Computed values

[DFT (PBEsol)] CuTe, Cl dopant on a Te site in a sheet, 6.25% Cl: D(E) averaged from about 0.4 eV below to about 0.4 eV above EF = 0.321 states/eV per atom
[PET-OMat-S (machine-learned potential)] Be6Se5Te [Cm, No. 8]: volume per atom = 18.2 Å3/atom
[r2SCAN+D3(BJ)] BiAs7 [R3m] (remark: doubtful: it relaxed to a cell whose proportions differ from the given one's by over 8%): D(E) averaged from about 0.4 eV below to about 0.4 eV above EF = 0.139 states/eV per atom, alloy formation energy referenced to the R-3m phases of bismuth and arsenic = 31.25 meV atom⁻¹
[DFT (PBEsol)] Ca2N2Zn [I4/mmm, No. 139], neutral missing Zn atom, 25-atom cell, from the pure elements: E_f = 3.67 eV
[DFT (PBEsol)] YAl3O6 [R3], neutral Y vacancy, 40-atom cell, from the pure elements: E_f = 12.71 eV
[DFT (PBE)] Hf3N4Nb [Pm-3m, No. 221], Mo dopant on a Hf site, 1 in 12: lattice constant a = 4.502 Å, average of the 6 shortest interatomic distances from the doping site = 2.270 Å, change in average atomic volume = -0.789 %
[SevenNet-0 (machine-learned potential)] C3HfTi2 [Immm, No. 71]: isotropic aggregate VS = 4.248 km/s, ΘD (elastic) = 630.8 K
[DFT-LDA] O2Ti-B (100) surface, 5.9 Å film: CBM depth below vacuum = 5.03 eV [expt.: O2Ti (phase not stated): electron affinity 4.1 eV]
[MACE-MPA-0 (machine-learned potential)] Al2NP [P3m1, No. 156]: G_Hill = 54.36 GPa, polycrystalline Young's modulus (Hill) = 141.4 GPa, stiffness matrix element C11 = 175.1 GPa, stiffness matrix element C12 = 84.06 GPa, stiffness matrix element C13 = 74.48 GPa, stiffness matrix element C33 = 255.9 GPa
[RPBE+D3] ordered In0.5Al0.5N (010) surface [Pmn21, No. 31], 17.7 Å film: electron work function = 4.83 eV
[DFT (PBE)] W3GeSi5 [Imm2], (010) surface, 9.8 Å film: electron work function = 4.86 eV
[DFT (PBEsol)] ordered Hf0.5Zr0.5N (001) surface [I41/amd, No. 141], 4.6 Å film: electron work function = 2.82 eV
[WC] B2 RuTi [Pm-3m, No. 221]: D(E) averaged from about 0.4 eV below to about 0.4 eV above EF = 0.301 states/eV per atom
[DFT (PBEsol)] MgCdSSe [P3m1], Ag substituting for Cd, 1 in 9: substitutional energy = 2.16 eV
[DFT (PBE)] ordered Sn0.5Si0.5O2 (110) surface [I41/amd, No. 141], 9.3 Å film: ionization energy = 7.87 eV
[rev-vdW-DF2] PbSe3SnZn [P3m1, No. 156], neutral missing Zn atom, 24-atom cell: D(E) averaged from about 0.4 eV below to about 0.4 eV above EF = 0.215 states/eV per atom